Calculated properties

| Crystal | Theory | Modulus of rigidity [GPa] | E [GPa] |
|---|---|---|---|
| 2H-copper(I) aluminate | r²SCAN | 88 | 229 |